First-principles data

According to LAK on r²SCAN geometries, an O atom (bonded to 1 In, 1 Ga and 2 Zn; 3.27 Å from the defect) at an O vacancy (charge 0; the missing O was bonded to 1 Ga and 2 Zn; nearest metals Zn at 1.6 Å, Ga at 1.6 Å, Zn at 2.1 Å, Zn at 3.3 Å and Ga at 3.3 Å) in amorphous In-Ga-Zn oxide (In:Ga:Zn = 1:1:2) (remark: such values missed their lab check; a learned potential made the glass; includes a lasting rearrangement of the glass) has an electric quadrupole coupling constant C_Q of the O-17 nucleus of -2.25 MHz.

According to LAK on r²SCAN geometries, an O atom (bonded to 3 Ga; 3.88 Å from the defect) at interstitial H (charge +1; as a hydroxyl; nearest metals Ga at 2.4 Å, Ga at 2.5 Å, Ga at 2.9 Å, Ga at 3.1 Å and Zn at 3.3 Å) in amorphous Ga-Zn oxide (Ga:Zn = 5:1) (remark: such values missed their lab check; a learned potential made the glass; the sign means little, as η is near 1) has an electric quadrupole coupling constant C_Q of the O-17 nucleus of 4.49 MHz.

According to DFT-r2SCAN, an O atom (bonded to 2 In and 2 Zn at 1.88 to 2.23 Å) in amorphous In-Zn oxide (In:Zn = 1:1) (defect-free, quenched sample 6) (remark: such values missed their lab check; a learned potential made the glass) has an electric quadrupole coupling constant C_Q of the O-17 nucleus of -1.28 MHz and an asymmetry parameter η of the electric field gradient tensor of 0.57.

At the DFT-r2SCAN level, an O atom (bonded to 4 Ga at 1.95 to 2.11 Å) in amorphous indium gallium oxide with an atomic In:Ga ratio of 1:5 (defect-free, quenched sample 5) (remark: such values missed their lab check; a learned potential made the glass) shows an electric quadrupole coupling constant C_Q of the O-17 nucleus of 2.88 MHz and an asymmetry parameter η of the electric field gradient tensor of 0.45.

At the DFT-r2SCAN level, an O atom (bonded to 1 In, 1 Ga and 1 Zn; to 2 In, 1 Ga and 1 Zn without the defect; 3.42 Å from the defect) at an O vacancy with one H 3.7 Å away (charge -1; as H on metal; the missing O was bonded to 1 In, 1 Ga and 1 Zn; the metals nearest to the vacant site are In at 2.2 Å, In at 2.6 Å, Ga at 3.3 Å, Zn at 3.6 Å and Ga at 3.8 Å) in amorphous mixed oxide of indium, gallium and zinc in the atomic proportions 2:1:1 (remark: such values missed their lab check; a learned potential made the glass; it may ionize in a larger cell; metals trap two of the electrons, and in HSE06 such forms are almost never as stable as charge +1; includes a lasting rearrangement of the glass) shows an electric quadrupole coupling constant C_Q of the O-17 nucleus of 3.38 MHz and an asymmetry parameter η of the electric field gradient tensor of 0.28.

At the LAK on r²SCAN geometries level, an O atom (bonded to 3 In and 1 Zn; 2.68 Å from the defect) at an O vacancy (charge 0; the missing O was bonded to 2 In and 1 Ga; nearest metals In at 1.7 Å, In at 1.9 Å, Ga at 2.6 Å, Ga at 3.1 Å and Ga at 3.4 Å) in amorphous In-Ga-Zn oxide (In:Ga:Zn = 3:2:1) (remark: such values missed their lab check; a learned potential made the glass) shows an electric quadrupole coupling constant C_Q of the O-17 nucleus of -2.19 MHz.

At the DFT-r2SCAN level, an O atom (bonded to 1 In and 3 Zn; 3.33 Å from the defect) at two interstitial H from a split H2 (charge 0; as one H on metal and a hydroxyl; the metals nearest to either H are Zn at 1.6 Å, Zn at 2.4 Å, Zn at 2.5 Å, In at 2.6 Å and In at 2.7 Å) in amorphous indium zinc oxide with an atomic In:Zn ratio of 1:5 (remark: such values missed their lab check; a learned potential made the glass; includes a lasting rearrangement of the glass) shows an electric quadrupole coupling constant C_Q of the O-17 nucleus of -2.03 MHz and an asymmetry parameter η of the electric field gradient tensor of 0.36.

According to DFT-r2SCAN, an O atom (bonded to 4 Zn; 3.46 Å from the defect) at an O vacancy holding one H (charge -1; as H on metal; the missing O was bonded to 1 In and 3 Zn; nearest metals Zn at 1.9 Å, Zn at 2.1 Å, Zn at 2.1 Å, In at 2.2 Å and Zn at 3.1 Å) in amorphous indium zinc oxide with an atomic In:Zn ratio of 1:3 (remark: such values missed their lab check; a learned potential made the glass; it may ionize in a larger cell; metals trap two of the electrons, and in HSE06 such forms are almost never as stable as charge +1) has an electric quadrupole coupling constant C_Q of the O-17 nucleus of -3.52 MHz and an asymmetry parameter η of the electric field gradient tensor of 0.64.

According to DFT-r2SCAN, an O atom (bonded to 3 In and 1 Ga at 1.84 to 2.53 Å) in amorphous indium gallium oxide with an atomic In:Ga ratio of 1:2 (defect-free, quenched sample 4) (remark: such values missed their lab check; a learned potential made the glass) has an electric quadrupole coupling constant C_Q of the O-17 nucleus of -1.60 MHz and an asymmetry parameter η of the electric field gradient tensor of 0.79.

According to HSE06 on r²SCAN geometries, an O atom (bonded to 3 In; 3.92 Å from the defect) at interstitial H (charge +1; as a hydroxyl; nearest metals Ga at 2.6 Å, In at 2.6 Å, In at 2.8 Å, In at 3.0 Å and In at 3.3 Å) in amorphous mixed oxide of indium, gallium and zinc in the atomic proportions 4:1:1 (remark: such values missed their lab check; a learned potential made the glass; the structure isn't a minimum in HSE06; includes a lasting rearrangement of the glass) has an electric quadrupole coupling constant C_Q of the O-17 nucleus of -3.40 MHz.

At the HSE06 on r²SCAN geometries level, an O atom (bonded to 3 In and 1 Ga at 2.00 to 2.21 Å) in amorphous indium gallium oxide with an atomic In:Ga ratio of 2:1 (defect-free, quenched sample 7) (remark: such values missed their lab check; a learned potential made the glass) shows an electric quadrupole coupling constant C_Q of the O-17 nucleus of -2.84 MHz.

According to LAK on r²SCAN geometries, an O atom (bonded to 4 In; 3.42 Å from the defect) at interstitial H (charge +1; as a hydroxyl; nearest metals In at 2.6 Å, In at 2.6 Å, In at 2.6 Å, In at 2.7 Å and In at 2.8 Å) in amorphous In2O3 (remark: such values missed their lab check; a learned potential made the glass) has an electric quadrupole coupling constant C_Q of the O-17 nucleus of 1.17 MHz.

According to DFT-r2SCAN, an O atom (bonded to 2 Ga and 1 Zn at 1.89 to 1.97 Å) in amorphous Ga-Zn oxide (Ga:Zn = 1:2) (defect-free, quenched sample 5) (remark: such values missed their lab check; a learned potential made the glass) has an electric quadrupole coupling constant C_Q of the O-17 nucleus of 4.19 MHz and an asymmetry parameter η of the electric field gradient tensor of 0.50.

According to DFT-r2SCAN, an O atom (neighbours Zn at 1.92 Å (which has 4 O), Ga at 2.07 Å (5 O), Zn at 2.24 Å (5 O), In at 2.30 Å (5 O), In at 2.34 Å (5 O); 2.88 Å from the defect) at an O vacancy (charge +2; the missing O was bonded to 3 In and 1 Zn; nearest metals In at 2.3 Å, In at 2.3 Å, In at 2.4 Å, Zn at 2.8 Å and Zn at 3.3 Å) in amorphous mixed oxide of indium, gallium and zinc in the atomic proportions 2:1:3 (remark: such values missed their lab check; a learned potential made the glass) has an electric quadrupole coupling constant C_Q of the O-17 nucleus of -1.02 MHz and an asymmetry parameter η of the electric field gradient tensor of 0.69.

According to LAK on r²SCAN geometries, an O atom (bonded to 1 In and 2 Ga; 2.78 Å from the defect) at interstitial H (charge +1; as a hydroxyl; nearest metals Ga at 2.4 Å, Ga at 2.5 Å, Ga at 2.5 Å, Zn at 2.6 Å and In at 3.1 Å) in amorphous mixed oxide of indium, gallium and zinc in the atomic proportions 1:3:2 (remark: such values missed their lab check; a learned potential made the glass) has an electric quadrupole coupling constant C_Q of the O-17 nucleus of 4.33 MHz.

According to DFT-r2SCAN, an O atom (bonded to 1 In and 3 Zn; 3.70 Å from the defect) at an O vacancy with one H 4.0 Å away (charge -1; as H on metal; the missing O was bonded to 2 In and 1 Ga; the metals nearest to the vacant site are Zn at 1.7 Å, In at 2.0 Å, In at 2.5 Å, Zn at 3.0 Å and Ga at 3.5 Å) in amorphous InGaZnO4 (cooled at 270 K/ps) (remark: such values missed their lab check; a learned potential made the glass; it may ionize in a larger cell; metals trap two of the electrons, and in HSE06 such forms are almost never as stable as charge +1) has an electric quadrupole coupling constant C_Q of the O-17 nucleus of 2.56 MHz and an asymmetry parameter η of the electric field gradient tensor of 0.82.

According to HSE06 on r²SCAN geometries, an O atom (bonded to 3 In and 1 Zn; 3.18 Å from the defect) at interstitial H (charge -1; as H on metal; nearest metals In at 1.9 Å, In at 2.0 Å, Zn at 2.7 Å, In at 2.9 Å and In at 3.5 Å) in amorphous In-Zn oxide (In:Zn = 5:1) (remark: such values missed their lab check; a learned potential made the glass; usually not the lowest form at this charge; includes a lasting rearrangement of the glass) has an electric quadrupole coupling constant C_Q of the O-17 nucleus of -2.04 MHz.

According to HSE06 on r²SCAN geometries, an O atom (bonded to 4 In; 3.56 Å from the defect) at interstitial H (charge -1; as a hydroxyl; nearest metals In at 2.4 Å, In at 2.7 Å, In at 2.8 Å, Ga at 2.9 Å and In at 3.4 Å) in amorphous mixed oxide of indium, gallium and zinc in the atomic proportions 10:1:1 (remark: such values missed their lab check; a learned potential made the glass; the structure isn't a minimum in HSE06; it may ionize in a larger cell; metals trap two of the electrons, and in HSE06 such forms are almost never as stable as charge +1; includes a lasting rearrangement of the glass) has an electric quadrupole coupling constant C_Q of the O-17 nucleus of 2.04 MHz.

According to DFT-r2SCAN, an O atom (bonded to 2 In and 2 Ga at 2.00 to 2.30 Å) in amorphous In-Ga-Zn oxide (In:Ga:Zn = 1:2:1) (defect-free, quenched sample 8) (remark: such values missed their lab check; a learned potential made the glass) has an electric quadrupole coupling constant C_Q of the O-17 nucleus of 2.74 MHz and an asymmetry parameter η of the electric field gradient tensor of 0.26.

According to DFT-r2SCAN, an O atom (bonded to 4 Zn at 1.93 to 1.98 Å) in amorphous indium zinc oxide with an atomic In:Zn ratio of 1:2 (defect-free, quenched sample 3) (remark: such values missed their lab check; a learned potential made the glass) has an electric quadrupole coupling constant C_Q of the O-17 nucleus of -2.43 MHz and an asymmetry parameter η of the electric field gradient tensor of 0.65.

At the HSE06 on r²SCAN geometries level, an O atom (bonded to 1 In and 2 Ga at 1.84 to 2.18 Å) in amorphous indium gallium oxide with an atomic In:Ga ratio of 1:1 (defect-free, quenched sample 6) (remark: such values missed their lab check; a learned potential made the glass) shows an electric quadrupole coupling constant C_Q of the O-17 nucleus of 4.26 MHz.

According to DFT-r2SCAN, an O atom (neighbours Ga at 1.80 Å (which has 4 O), Zn at 1.98 Å (4 O), In at 2.09 Å (5 O); 2.94 Å from the defect) at interstitial H (charge -1; as H on metal; nearest metals In at 2.0 Å, In at 2.0 Å, Ga at 2.6 Å, Zn at 3.2 Å and In at 3.3 Å) in amorphous In-Ga-Zn oxide (In:Ga:Zn = 2:3:1) (remark: such values missed their lab check; a learned potential made the glass; usually not the lowest form at this charge) has an electric quadrupole coupling constant C_Q of the O-17 nucleus of -5.11 MHz and an asymmetry parameter η of the electric field gradient tensor of 0.73.

According to DFT-r2SCAN, an O atom (bonded to 1 In and 2 Ga; 3.43 Å from the defect) at an O vacancy (charge +2; the missing O was bonded to 1 In, 2 Ga and 1 Zn; nearest metals Ga at 1.9 Å, Zn at 2.2 Å, In at 2.3 Å, Ga at 2.4 Å and Ga at 3.5 Å) in amorphous mixed oxide of indium, gallium and zinc in the atomic proportions 1:4:1 (remark: such values missed their lab check; a learned potential made the glass; includes a lasting rearrangement of the glass) has an electric quadrupole coupling constant C_Q of the O-17 nucleus of 5.28 MHz and an asymmetry parameter η of the electric field gradient tensor of 0.65.

According to DFT-r2SCAN, an O atom (bonded to 2 In, 1 Ga and 1 Zn; 3.00 Å from the defect) at interstitial H (charge +1; as a hydroxyl; nearest metals In at 2.6 Å, Ga at 2.7 Å, In at 2.7 Å, In at 2.9 Å and In at 3.0 Å) in amorphous mixed oxide of indium, gallium and zinc in the atomic proportions 3:1:1 (remark: such values missed their lab check; a learned potential made the glass) has an electric quadrupole coupling constant C_Q of the O-17 nucleus of -2.11 MHz and an asymmetry parameter η of the electric field gradient tensor of 0.43.